{"compound": "B1 magnesium telluride", "system": "initialized in the P3221 phase", "method": "GGA-PBE", "remark": "doubtful: it includes the strain energy of another functional's geometry", "relative energy vs. the sphalerite-type polymorph [meV/atom]": 66.73}
{"compound": "wurtzite zinc monoselenide", "method": "PBE+D3(BJ)", "relative energy vs. the sphalerite-type polymorph [meV/atom]": 5.55}
{"compound": "CdS", "space_group": "P-6m2", "method": "GGA-PBE", "remark": "doubtful: it includes the strain energy of another functional's geometry", "relative energy vs. the sphalerite-type polymorph [meV/atom]": 338.8}
{"compound": "gamma-cuprous iodide", "system": "starting from a monoclinic Pc cell", "method": "r²SCAN+D3(BJ)", "remark": "doubtful: it includes the strain energy of another functional's geometry", "relative energy vs. the sphalerite-type polymorph [meV/atom]": 0.19}